Calculated properties

Q: What does DFT (r2SCAN) give for A15 Nb3Os [Pm-3n]?
A: The permittivity at 633 nm (ε1) is 1.9 and the permittivity at 633 nm (ε2) is 37.